| Compound | Symmetry | Case | expt. | Functional | Remark | Surface energy per unit area [J/m2] |
|---|---|---|---|---|---|---|
| rhombohedral Cl4CsK3 (11-20) | R-3m | film thickness 11.6 Å | - | PET-OMat-S (machine-learned potential) | - | 0.21 |
| CsCl-type AlRu (110) | - | film thickness 12.6 Å | - | PBE | doubtful: it includes the strain energy of another functional's geometry | 2.26 |
| orthorhombic N2NbTa (100) | Imm2 | film thickness 5.9 Å | - | PET-MAD-S 1.6 (machine-learned potential) | - | 3.34 |
| rock-salt CdO (110) | - | film thickness 5.1 Å | CdO (Fm-3m): mean surface energy 0.5 J/m² (rough surface enthalpy from heat of dissolution of powder, heat of solution calorimetry) | LDA (VWN) | doubtful: it includes the strain energy of another functional's geometry | 1.61 |
| orthorhombic CaTiO3 | Pnma | (001) surface, 8.0 Å film | - | rigid-ion Morse (force field) | - | 1.66 |
| face-centered tetragonal In (001) | - | film thickness 4.3 Å | In (I4/mmm): mean surface energy 0.674 J/m² (high temperature, near melting point) | PBE | doubtful: it includes the strain energy of another functional's geometry | 0.43 |
| α′-Ga2S3 (010) | Cc | film thickness 9.6 Å | - | PBEsol | - | 0.50 |
| orthorhombic PtSi | Pnma | (001) surface, 8.9 Å film | - | PBEsol | - | 1.72 |
| trigonal Cd3Se2Te (11-20) | P3m1 | film thickness 9.0 Å | - | PET-OMat-S (machine-learned potential) | - | 0.21 |
| InGaAsP | Pmc21 | (010) surface, 7.2 Å film | - | PET-OMat-S (machine-learned potential) | - | 0.48 |
| rhombohedral HfSb2Zn (11-20) | R3m | film thickness 9.0 Å | - | PET-OMat-S (machine-learned potential) | - | -0.31 |
| cubic CrTe (001) | Fm-3m | film thickness 11.4 Å | - | r2SCAN+rVV10 | doubtful: it includes the strain energy of another functional's geometry | 0.55 |
| tetragonal InN3ScY (110) | I4mm | film thickness 7.1 Å | - | PBE | - | 0.85 |
| orthorhombic C2Ca (001) | Cmcm | film thickness 9.5 Å | - | PBE | - | 0.91 |
| orthorhombic GaN3Sc2 (010) | Immm | film thickness 6.7 Å | - | WC | doubtful: it includes the strain energy of another functional's geometry | 1.11 |
| orthorhombic GeNiTi (001) | Pnma | film thickness 10.5 Å | - | PBE | - | 2.32 |
| monoclinic GeHfO4 (010) | P2_1/m | film thickness 7.8 Å | - | PBE | doubtful: it includes the strain energy of another functional's geometry | 0.50 |
| HfVNiSi2 | I-4m2 | (100) surface, 3.7 Å film | - | PBEsol | - | 2.06 |
| orthorhombic Ge2Si2TiZr (110) | F222 | film thickness 6.5 Å | - | r2SCAN+rVV10 | doubtful: it includes the strain energy of another functional's geometry | 1.93 |
| α-Hf (11-20) | - | film thickness 6.4 Å | - | optB88-vdW | doubtful: it includes the strain energy of another functional's geometry | 2.10 |
| tetragonal CuFe (110) | P4/mmm | film thickness 8.7 Å | - | LDA (VWN) | doubtful: it includes the strain energy of another functional's geometry | 2.47 |
| Tl2ZnGeSe4 | I-42m | (100) surface, 11.9 Å film | - | PBEsol | - | 0.20 |
| zinc-blende HgSe (110) | - | film thickness 11.1 Å | - | PBE+D3(BJ) | doubtful: it includes the strain energy of another functional's geometry | 0.32 |
| TaNbP2 | Pmm2 | (010) surface, 11.6 Å film | - | MACE-MPA-0 (machine-learned potential) | - | 2.37 |